{"formula": "Sr3Ti4Mn2O15", "sg": "C2/m", "xc": "PBE+U", "maximum atom-resolved spin moment [Bohr magnetons]": 3.270}